DFT results

According to rev-vdW-DF2, Mg in place of one Al atom in the top plane of the Al-terminated NiAl(100) surface (remark: this method missed its lab check on pure metals) has a segregation energy E_seg with respect to the same type of site at a depth of 5.7 Å (negative if this site is favoured) of -1.17 eV. According to BEEF-vdW on rescaled rev-vdW-DF2 geometries, substitutional Sc at the Co site 0.9 Å below the Co/Si-terminated CoSi(100) surface (off-site relaxation of Sc) (remark: the same calculation in rev-vdW-DF2 missed its lab check on pure metals) has a segregation energy E_seg with respect to the same type of site at a depth of 4.3 Å (negative if this site is favoured) of -2.24 eV. At the PBEsol on r²SCAN geometries level, W on Ti's site at the top of the slip by 1/3[-12-10] on (10-10) in Ti in P63/mmc (remark: not checked against measurements) shows a segregation energy at the site closest to the fault plane (negative = bound) of -0.340 eV.